Computed values

compound & system & theory & remark & result \\
\hline
methylated amorphous SiO2 (a model of SiOCH), with 2.8 Si-CH3 and 1.4 OH per nm², carrying the product of O-H* + Mo(PhEt)2 → O-Mo(PhEt)(PhEt·H)* & reaction Mo(PhEt)(PhEt·H)* + H2 → Mo(PhEt·H)(H2)* + PhEt (with the co-reactant's H-H bond parted), 1.45 nm² periodic slab model & r2SCAN+rVV10 & not checked against measurements; a lower path may exist; an approximate top, which may be no true saddle; its electronic state is in doubt; one patch of a glass that a learned potential made; the precursor's own reaction is doubtful; the slab may have a lower form & reaction barrier from the adsorbed state 1.11 eV; transition-state energy referenced to the reactants at infinite separation 1.04 eV \\
pristine TiN(100) & reaction [C5H7O2]* + Ru(cymene)(chd) → [C5H7O2]Ru(cymene)* + chd (Ru(cymene)(chd) = (1,3-cyclohexadiene)(p-cymene)ruthenium) at a full inhibitor layer of acetylacetone (enol) (bound by Hacac → C5H7O2* + ½ H2; 3.4 per nm²), 1.78 nm² periodic slab model & rev-vdW-DF2//r2SCAN+rVV10 & not checked against measurements; from a constrained structure, not a true saddle; its electronic state is in doubt & reaction barrier from the adsorbed state 5.62 eV \\
amorphous Si3N4 with surface densities of 4.3 NH2 and 4.3 NH per nm² & reaction C8H18O3P* + H* → C8H18 + HO3P* at a full inhibitor layer of octylphosphonic acid (bound by OctPO3H2 + NH2* → PC8H18O3* + NH3; 4.3 per nm²), 1.16 nm² periodic slab model & ωB97M-V//r2SCAN+rVV10 & r2SCAN+rVV10 missed its lab check on layers' densities and losses; its edge-sharing tetrahedra may be unusually reactive; one patch of a glass that a learned potential made; the slab has a lower form & activation barrier 3.01 eV \\